Within r²SCAN, W3CrB3 in Cmcm is found to have a bare intraband plasma frequency ħω_p of 4.37 eV, an unscreened plasma energy (minimum over polarisation directions) of 4.31 eV, a plasmonic figure of merit −ε′/ε″ at 633 nm of 0.31, a solar energy absorption of an opaque layer of 36 %, a luminous transmittance of a 10 nm thick film of 24 % and a spectral width of the hyperbolic regime of 0.00 eV. Within r²SCAN, Ag2PbP2O7 in #2 is found to have a mean Bader atomic volume of silver of 18.7 Å³, a mean Bader atomic volume of lead of 22.4 Å³, a mean Bader atomic volume of phosphorus of 2.9 Å³ and a mean Bader atomic volume of oxygen of 14.5 Å³. Cd2Ge2AsP3 in #5 was studied in r²SCAN, where its elastic modulus c46 equals 0.6 GPa. Mn2IrSi in F-43m was studied in r²SCAN, where its Drude plasma energy ħΩ_p equals 3.18 eV, its RMS Fermi velocity equals 2.88 ×10⁵ m/s and its λ × ρ_0 equals 14.9 ×10⁻¹⁶ Ω m². InGa12Al6 in #166 was studied in r²SCAN, where its bare intraband plasma frequency ħω_p equals 5.88 eV, its unscreened plasma energy (minimum over polarisation directions) equals 5.54 eV, its lowest plasmon frequency equals 13.98 eV, its plasmonic figure of merit −ε′/ε″ at 633 nm equals 1.7, its solar energy absorption of an opaque layer equals 13 % and its luminous transmittance of a 10 nm thick film equals 10 %. Within r²SCAN+rVV10, CsRbPdSe2 in #44 is found to have a m*_DOS (electrons) of 3.0 m_e, an effective density of states at the conduction band edge at room temperature of 1.3e+20 cm⁻³, a CB1–CB2 separation of 2.27 eV, a hole eff. mass of 1.3 m_e, a density-of-states mass m_d* for holes of 1.4 m_e and an effective density of states for holes at room temperature of 4.4e+19 cm⁻³. Within r²SCAN, Hf2GeSb in #194 is found to have a C_abs/V of a small sphere in water (400–700 nm) of 11 μm²/μm³ and a C_abs/V of a small sphere in water (700–1350 nm) of 6.7 μm²/μm³. Within r²SCAN, SrLaNi4 in #216 is found to have an absorptive part of the interband relative permittivity at 3 eV of 16 and an absorptive part of the interband relative permittivity at 5 eV of 9.1. FrCuCoS2 in #119 was studied in r²SCAN, where its m*_DOS (electrons) equals 1.1 m_e, its effective density of states at the conduction band edge at room temperature equals 2.8e+19 cm⁻³, its energy distance to the next-lowest conduction band with the same spin orientation equals 0.18 eV, its hole eff. mass equals 2.1 m_e, its density-of-states mass m_d* for holes equals 3.8 m_e and its effective density of states for holes at room temperature equals 1.8e+20 cm⁻³. V3Ir7 in #12 was studied in r²SCAN, where its mean Bader atomic volume of vanadium equals 8.6 Å³ and its mean Bader atomic volume of iridium equals 16.0 Å³. CuInCrTe3 in #11 was studied in r²SCAN+rVV10, where its mean atoms-in-molecules (AIM) charge on Cu equals 0.18 e, its mean atoms-in-molecules (AIM) charge on In equals 0.66 e, its mean atoms-in-molecules (AIM) charge on Cr equals 0.99 e and its mean atoms-in-molecules (AIM) charge on Te equals -0.61 e. SrCa2Mg in #99 was studied in r²SCAN, where its CIE 1976 lightness equals 83, its CIE 1976 a* coordinate equals 4, its b* equals 9 and its chroma C* equals 10.